{"compound": "Ti3Ni2Rh2", "space_group": "C2/m", "method": "DFT (r2SCAN)", "unscreened free-carrier plasma energy ħω_p [eV]": 2.85, "minimum unscreened ħω_p over polarizations [eV]": 2.51, "lowest plasmon energy ħω_pl [eV]": 12.69, "solar absorptance of an opaque sample [%]": 40, "daylight transmittance of a 10 nm film [%]": 15, "spectral width of the indefinite-permittivity range [eV]": 0.00}
{"compound": "C15 SrPt2", "method": "DFT (r2SCAN)", "unscreened free-carrier plasma energy ħω_p [eV]": 4.47, "−ε_1/ε_2 at 633 nm": 0.49, "solar absorptance of an opaque sample [%]": 40, "daylight transmittance of a 10 nm film [%]": 27, "mean ε2 over 800–2500 nm (interband only, no Drude term)": 27}
{"compound": "monoclinic Sc6Sb3As2Te", "space_group": "#12", "method": "DFT (r2SCAN)", "unscreened free-carrier plasma energy ħω_p [eV]": 3.05, "minimum unscreened ħω_p over polarizations [eV]": 2.88, "lowest plasmon energy ħω_pl [eV]": 16.33, "solar absorptance of an opaque sample [%]": 59, "daylight transmittance of a 10 nm film [%]": 34, "spectral width of the indefinite-permittivity range [eV]": 0.00}
{"compound": "Sc2HfNi", "space_group": "Cmcm", "method": "DFT (r2SCAN)", "unscreened free-carrier plasma energy ħω_p [eV]": 2.59, "minimum unscreened ħω_p over polarizations [eV]": 1.97, "lowest plasmon energy ħω_pl [eV]": 7.74, "−ε_1/ε_2 at 633 nm": 0.04, "solar absorptance of an opaque sample [%]": 45, "daylight transmittance of a 10 nm film [%]": 26}
{"compound": "hexagonal Hf6CoAl2", "space_group": "#189", "method": "DFT (r2SCAN)", "unscreened free-carrier plasma energy ħω_p [eV]": 3.67, "minimum unscreened ħω_p over polarizations [eV]": 2.06, "lowest plasmon energy ħω_pl [eV]": 17.12, "solar absorptance of an opaque sample [%]": 45, "daylight transmittance of a 10 nm film [%]": 24, "spectral width of the indefinite-permittivity range [eV]": 0.00}
{"compound": "hexagonal Zr3NiRhPdAl3", "space_group": "#174", "method": "DFT (r2SCAN)", "unscreened free-carrier plasma energy ħω_p [eV]": 2.96, "minimum unscreened ħω_p over polarizations [eV]": 1.19, "lowest plasmon energy ħω_pl [eV]": 16.45, "solar absorptance of an opaque sample [%]": 42, "daylight transmittance of a 10 nm film [%]": 17, "spectral width of the indefinite-permittivity range [eV]": 0.40}
{"compound": "tetragonal Zr4IrZn", "space_group": "#97", "method": "DFT (r2SCAN)", "unscreened free-carrier plasma energy ħω_p [eV]": 2.59, "minimum unscreened ħω_p over polarizations [eV]": 2.15, "lowest plasmon energy ħω_pl [eV]": 16.34, "−ε_1/ε_2 at 633 nm": 0.27, "solar absorptance of an opaque sample [%]": 36, "daylight transmittance of a 10 nm film [%]": 24}
{"compound": "tetragonal Zr12AuIn3", "space_group": "#123", "method": "DFT (r2SCAN)", "unscreened free-carrier plasma energy ħω_p [eV]": 3.16, "minimum unscreened ħω_p over polarizations [eV]": 2.91, "lowest plasmon energy ħω_pl [eV]": 15.79, "−ε_1/ε_2 at 633 nm": 0.31, "solar absorptance of an opaque sample [%]": 37, "daylight transmittance of a 10 nm film [%]": 24}
{"compound": "tetragonal YMg2Si2", "space_group": "#139", "method": "DFT (r2SCAN)", "unscreened free-carrier plasma energy ħω_p [eV]": 5.01, "minimum unscreened ħω_p over polarizations [eV]": 4.30, "lowest plasmon energy ħω_pl [eV]": 14.31, "solar absorptance of an opaque sample [%]": 43, "daylight transmittance of a 10 nm film [%]": 29, "spectral width of the indefinite-permittivity range [eV]": 0.00}
{"compound": "tetragonal V4WIr5", "space_group": "#123", "method": "DFT (r2SCAN)", "unscreened free-carrier plasma energy ħω_p [eV]": 6.48, "minimum unscreened ħω_p over polarizations [eV]": 5.73, "lowest plasmon energy ħω_pl [eV]": 13.02, "solar absorptance of an opaque sample [%]": 37, "daylight transmittance of a 10 nm film [%]": 11, "spectral width of the indefinite-permittivity range [eV]": 0.00}
{"compound": "orthorhombic SrAuCd", "space_group": "#62", "method": "DFT (r2SCAN)", "unscreened free-carrier plasma energy ħω_p [eV]": 4.00, "minimum unscreened ħω_p over polarizations [eV]": 3.66, "lowest plasmon energy ħω_pl [eV]": 7.64, "−ε_1/ε_2 at 633 nm": 0.42, "solar absorptance of an opaque sample [%]": 37, "daylight transmittance of a 10 nm film [%]": 32}
{"compound": "orthorhombic Ca2Pt2ZnAl", "space_group": "#72", "method": "DFT (r2SCAN)", "unscreened free-carrier plasma energy ħω_p [eV]": 4.48, "minimum unscreened ħω_p over polarizations [eV]": 2.22, "lowest plasmon energy ħω_pl [eV]": 11.76, "−ε_1/ε_2 at 633 nm": 0.36, "solar absorptance of an opaque sample [%]": 36, "daylight transmittance of a 10 nm film [%]": 31}
{"compound": "orthorhombic SrIn3", "space_group": "#63", "method": "DFT (r2SCAN)", "unscreened free-carrier plasma energy ħω_p [eV]": 4.20, "minimum unscreened ħω_p over polarizations [eV]": 3.74, "lowest plasmon energy ħω_pl [eV]": 11.04, "−ε_1/ε_2 at 633 nm": 0.19, "solar absorptance of an opaque sample [%]": 34, "daylight transmittance of a 10 nm film [%]": 15}
{"compound": "cubic RuRhAl2", "space_group": "#225", "method": "DFT (r2SCAN)", "unscreened free-carrier plasma energy ħω_p [eV]": 6.45, "solar absorptance of an opaque sample [%]": 43, "daylight transmittance of a 10 nm film [%]": 40, "mean ε2 over 800–2500 nm (interband only, no Drude term)": 8.6}
{"compound": "tetragonal Co2CuSi2", "space_group": "#127", "method": "DFT (r2SCAN)", "unscreened free-carrier plasma energy ħω_p [eV]": 3.52, "minimum unscreened ħω_p over polarizations [eV]": 3.42, "lowest plasmon energy ħω_pl [eV]": 20.83, "solar absorptance of an opaque sample [%]": 50, "daylight transmittance of a 10 nm film [%]": 29, "spectral width of the indefinite-permittivity range [eV]": 0.00}
{"compound": "Na6AgBr8", "space_group": "Fm-3m", "method": "r2SCAN+rVV10", "unscreened free-carrier plasma energy ħω_p [eV]": 0.73, "lowest plasmon energy ħω_pl [eV]": 0.56, "optical transparency window width ΔE above the plasmon [eV]": 0.39, "solar absorptance of an opaque sample [%]": 91, "daylight transmittance of a 10 nm film [%]": 94, "mean ε2 over 800–2500 nm (interband only, no Drude term)": 0.88}
{"compound": "tetragonal Ti2W2Mn", "space_group": "#139", "method": "DFT (r2SCAN)", "unscreened free-carrier plasma energy ħω_p [eV]": 4.91, "minimum unscreened ħω_p over polarizations [eV]": 3.53, "lowest plasmon energy ħω_pl [eV]": 15.17, "solar absorptance of an opaque sample [%]": 40, "daylight transmittance of a 10 nm film [%]": 20, "spectral width of the indefinite-permittivity range [eV]": 0.00}
{"compound": "orthorhombic Ti3Ir", "space_group": "#71", "method": "DFT (r2SCAN)", "unscreened free-carrier plasma energy ħω_p [eV]": 3.74, "minimum unscreened ħω_p over polarizations [eV]": 3.08, "lowest plasmon energy ħω_pl [eV]": 13.64, "−ε_1/ε_2 at 633 nm": 0.03, "solar absorptance of an opaque sample [%]": 41, "daylight transmittance of a 10 nm film [%]": 18}
{"compound": "ScMgNi", "space_group": "Cmcm", "method": "DFT (r2SCAN)", "unscreened free-carrier plasma energy ħω_p [eV]": 4.57, "minimum unscreened ħω_p over polarizations [eV]": 4.10, "lowest plasmon energy ħω_pl [eV]": 12.29, "−ε_1/ε_2 at 633 nm": 0.47, "solar absorptance of an opaque sample [%]": 36, "daylight transmittance of a 10 nm film [%]": 27}
{"compound": "orthorhombic La2Pd3Si", "space_group": "#25", "method": "DFT (r2SCAN)", "unscreened free-carrier plasma energy ħω_p [eV]": 3.32, "minimum unscreened ħω_p over polarizations [eV]": 3.16, "lowest plasmon energy ħω_pl [eV]": 11.14, "−ε_1/ε_2 at 633 nm": 0.31, "solar absorptance of an opaque sample [%]": 44, "daylight transmittance of a 10 nm film [%]": 34}
{"compound": "tetragonal TbZn12", "space_group": "#139", "method": "DFT (r2SCAN)", "unscreened free-carrier plasma energy ħω_p [eV]": 5.89, "minimum unscreened ħω_p over polarizations [eV]": 5.11, "lowest plasmon energy ħω_pl [eV]": 12.37, "solar absorptance of an opaque sample [%]": 32, "daylight transmittance of a 10 nm film [%]": 10, "spectral width of the indefinite-permittivity range [eV]": 0.00}
{"compound": "monoclinic La2YHfP4", "space_group": "#10", "method": "DFT (r2SCAN)", "unscreened free-carrier plasma energy ħω_p [eV]": 3.77, "minimum unscreened ħω_p over polarizations [eV]": 3.72, "lowest plasmon energy ħω_pl [eV]": 1.02, "optical transparency window width ΔE above the plasmon [eV]": 0.17, "solar absorptance of an opaque sample [%]": 62, "daylight transmittance of a 10 nm film [%]": 39}
{"compound": "hexagonal Ta2SnB", "space_group": "#194", "method": "DFT (r2SCAN)", "unscreened free-carrier plasma energy ħω_p [eV]": 5.06, "minimum unscreened ħω_p over polarizations [eV]": 4.07, "lowest plasmon energy ħω_pl [eV]": 19.47, "solar absorptance of an opaque sample [%]": 46, "daylight transmittance of a 10 nm film [%]": 34, "spectral width of the indefinite-permittivity range [eV]": 0.00}
{"compound": "tetragonal ScTi2Ni9", "space_group": "#123", "method": "DFT (r2SCAN)", "unscreened free-carrier plasma energy ħω_p [eV]": 3.04, "lowest plasmon energy ħω_pl [eV]": 11.03, "solar absorptance of an opaque sample [%]": 38, "daylight transmittance of a 10 nm film [%]": 10, "spectral width of the indefinite-permittivity range [eV]": 0.00, "mean ε2 over 800–2500 nm (interband only, no Drude term)": 27}
{"compound": "HfTaB4", "space_group": "P6/mmm", "method": "DFT (r2SCAN)", "unscreened free-carrier plasma energy ħω_p [eV]": 7.43, "minimum unscreened ħω_p over polarizations [eV]": 7.09, "lowest plasmon energy ħω_pl [eV]": 23.06, "−ε_1/ε_2 at 633 nm": 0.45, "solar absorptance of an opaque sample [%]": 34, "daylight transmittance of a 10 nm film [%]": 30}
{"compound": "tetragonal Ni2AlSi", "space_group": "#123", "method": "DFT (r2SCAN)", "unscreened free-carrier plasma energy ħω_p [eV]": 6.28, "minimum unscreened ħω_p over polarizations [eV]": 5.30, "lowest plasmon energy ħω_pl [eV]": 20.32, "solar absorptance of an opaque sample [%]": 41, "daylight transmittance of a 10 nm film [%]": 25, "spectral width of the indefinite-permittivity range [eV]": 0.00}
{"compound": "tetragonal Sr2CuAu3Sn4", "space_group": "#115", "method": "DFT (r2SCAN)", "unscreened free-carrier plasma energy ħω_p [eV]": 5.26, "minimum unscreened ħω_p over polarizations [eV]": 4.72, "lowest plasmon energy ħω_pl [eV]": 11.97, "−ε_1/ε_2 at 633 nm": 0.32, "solar absorptance of an opaque sample [%]": 39, "daylight transmittance of a 10 nm film [%]": 36}
{"compound": "tetragonal Pd12GaSn3", "space_group": "#123", "method": "DFT (r2SCAN)", "unscreened free-carrier plasma energy ħω_p [eV]": 3.26, "minimum unscreened ħω_p over polarizations [eV]": 3.18, "−ε_1/ε_2 at 633 nm": 0.28, "solar absorptance of an opaque sample [%]": 36, "daylight transmittance of a 10 nm film [%]": 15, "spectral width of the indefinite-permittivity range [eV]": 0.00}
{"compound": "monoclinic Y3Cu3Ga8", "space_group": "#12", "method": "DFT (r2SCAN)", "unscreened free-carrier plasma energy ħω_p [eV]": 3.71, "minimum unscreened ħω_p over polarizations [eV]": 3.10, "lowest plasmon energy ħω_pl [eV]": 14.26, "−ε_1/ε_2 at 633 nm": 0.06, "solar absorptance of an opaque sample [%]": 38, "daylight transmittance of a 10 nm film [%]": 18}
{"compound": "orthorhombic AgAu3Sn", "space_group": "#63", "method": "DFT (r2SCAN)", "unscreened free-carrier plasma energy ħω_p [eV]": 6.00, "minimum unscreened ħω_p over polarizations [eV]": 5.28, "−ε_1/ε_2 at 633 nm": 0.84, "solar absorptance of an opaque sample [%]": 27, "daylight transmittance of a 10 nm film [%]": 22, "spectral width of the indefinite-permittivity range [eV]": 0.00}
{"compound": "Mg4Pd2Ga5", "space_group": "P2/m", "method": "DFT (r2SCAN)", "unscreened free-carrier plasma energy ħω_p [eV]": 5.83, "minimum unscreened ħω_p over polarizations [eV]": 4.95, "lowest plasmon energy ħω_pl [eV]": 13.12, "−ε_1/ε_2 at 633 nm": 1.1, "solar absorptance of an opaque sample [%]": 20, "daylight transmittance of a 10 nm film [%]": 18}
{"compound": "tetragonal CsIrP", "space_group": "#129", "method": "r2SCAN+rVV10", "unscreened free-carrier plasma energy ħω_p [eV]": 2.76, "minimum unscreened ħω_p over polarizations [eV]": 1.04, "solar absorptance of an opaque sample [%]": 67, "daylight transmittance of a 10 nm film [%]": 57, "spectral width of the indefinite-permittivity range [eV]": 0.30, "mean ε2 over 800–2500 nm (interband only, no Drude term)": 6.6}